DFT results

When 1L-NbOBr2 in the NbOI2-type phase (biaxial strain of -2%, optimized from a polar starting geometry) is calculated with r2SCAN (remark: not checked against measurements; it has no polar well), the lattice constant along the metal-oxygen chain axis is 3.808 Å, the lattice constant along the halogen-bridged axis is 6.892 Å, the vertical centre-to-centre distance between the highest and lowest atoms is 4.24 Å, the metal dimerization (long minus short metal-metal distance across the halogen bridges) is 0.956 Å, the 2D stress along the metal-oxygen chain axis (positive if tensile) is -2.58 N/m and the 2D stress along the halogen-bridged axis (positive if tensile) is -1.61 N/m. We ran r2SCAN on a one-monolayer-thick NbOI2 nanosheet adopting the NbOI2 structure type (biaxial strain of -4%, optimized from a polar starting geometry) (remark: not checked against measurements; it has no polar well) and found that its lattice constant along the metal-oxygen chain axis is 3.759 Å, its lattice constant along the halogen-bridged axis is 7.248 Å, its vertical centre-to-centre distance between the highest and lowest atoms is 4.66 Å, its metal dimerization (long minus short metal-metal distance across the halogen bridges) is 1.200 Å, its 2D stress along the metal-oxygen chain axis (positive if tensile) is -8.36 N/m and its 2D stress along the halogen-bridged axis (positive if tensile) is -3.43 N/m.